crystal	system	theory	remark	Bader charge of the reacting Sn atom at the transition state [e]	Bader charge of the reacting F atom at the transition state [e]	Bader charge of the reacting H atom at the transition state [e]	Bader charge of the reacting Br atom at the transition state [e]
rutile SnO2(110) fluorinated to a coverage of 9.3 F atoms/nm²	ligand transfer F* + HBr → Br* + HF, which hands Br to a top Sn atom (originally bonded to 5 O and 1 F), lateral cell area of 1.29 nm²	r²SCAN+rVV10	sensitive to the slab's thickness	2.56	-0.72	0.57	-0.45